Simulation summary

1. Si vacancy near the Al2O3/4H-SiC(0001) interface, 4.0 Å into the 4H-SiC from interface 2, the C face, (000-1), of 4H-SiC against Al2O3, at a site bonded to 4 C: HSE06 (remark: one site in one model; the defect moves or rebonds away from this site; involves a charge that breaks a bond of the interface's own) total spin magnetization in charge state 0 0.00 Bohr magnetons, R_min(C-C) across the vacancy (charge 0) 1.40 angstrom
2. amorphous In-Ga-Zn oxide (In:Ga:Zn = 1:1:2), O atom (bonded to 4 Zn; 3.33 Å from the defect) at interstitial H (charge -1; as a hydroxyl; nearest metals Zn at 2.4 Å, Zn at 2.5 Å, Zn at 2.5 Å, Ga at 2.5 Å and Zn at 2.9 Å): r²SCAN (remark: not checked against measurements; a learned potential made the glass; it may ionize in a larger cell; metals trap two of the electrons, and in HSE06 such forms are almost never as stable as charge +1; without the cell's charged background, about 0.2 eV higher per unit of positive charge; with the core hole its sign may differ) initial-state O 1s core-level binding energy shift relative to the O average in the defect-free film -0.02 eV, O 1s binding energy shift without final-state effects, relative to the same atom in the absence of the defect -0.03 eV
3. bare Pnma-NiSi(010) (shortest cell edge along b), surface Ni atom (bonded to H and 4 Si, and to B of the adsorbate; 0.2 Å above the adsorbate-free surface's top heavy atom) beside intact adsorbed BH3, coverage 0.89 per nm²: PBEsol ΔSCF on r²SCAN+rVV10 geometries (remark: its lab check passed, but had no case like this; the thin slab distorts; the surface is metastable, as it has a lower form) Ni 2p3/2 relative binding energy (substrate line set to zero) -0.61 eV
4. gaseous IrI2, name: iridium diiodide: G0W0@ωB97X-D3(BJ)//ωB97X-D3(BJ) (remark: not checked against measurements) IE of occupied level 7, numbered from the top with degenerate levels merged 10.8 eV, IE of occupied level 8, numbered from the top with degenerate levels merged 10.8 eV, IE of occupied level 9, numbered from the top with degenerate levels merged 11.1 eV, IE of occupied level 10, numbered from the top with degenerate levels merged 11.8 eV, IE of occupied level 11, numbered from the top with degenerate levels merged 12.8 eV, IE of occupied level 12, numbered from the top with degenerate levels merged 13.2 eV
5. amorphous In-Ga-Zn oxide (In:Ga:Zn = 4:1:1), Zn atom (bonded to 4 O at 1.95 to 2.07 Å), defect-free, quenched sample 5: HSE06 on r²SCAN geometries (remark: such values missed their lab check; a learned potential made the glass) electric quadrupole interaction constant C_Q(⁶⁷Zn) 27.2 MHz
6. zinc-blende GaP [F-43m, #216], Se substituting for P: r²SCAN selenium Bader net charge at a total defect charge of +1 -0.81 e
7. polar orthorhombic (space group No. 29) ZrO2 with Mg on 3.12% of cation sites, compensating V_O on 1.56% and uncompensated V_O on 1.56% of O sites, stress-free, one quasi-random Zr31MgO62 cell: HSE06 (remark: not checked against measurements) Hill-averaged bulk modulus 199 GPa, Hill shear modulus, G_H 99 GPa
8. AlN (wurtzite), In content 12.5% and Gd content 12.5% of cation sites, stress-free, one quasi-random Al36In6Gd6N48 cell, lowest unconstrained path found for polarization reversal in 48 formula units: r²SCAN (remark: not checked against measurements) switching barrier E_b 69.1 meV per formula unit